Q: What does r2SCAN+rVV10 give for La<sub>2</sub>SrTe<sub>4</sub> [Imma]?
A: The heat of formation is -1.84 eV atom⁻¹.

Task: estimate the r2SCAN+rVV10 result for CdMgBr<sub>4</sub> [R-3m].
Answer: heat of formation -1.37 eV atom⁻¹